First-principles data

MgTeO4 (space group P21/c), temperature: 300
functional: DFT-r2SCAN
lattice thermal conductivity along the c axis at room temperature (BTE, r2SCAN): 24.61 W/(m·K)
increase in κ_L from natural abundance to isotopically pure at room temperature in r2SCAN: 2.82 %

TiMo (space group Pm-3m), no spin
functional: DFT-r2SCAN
E_f: 0.00 eV per atom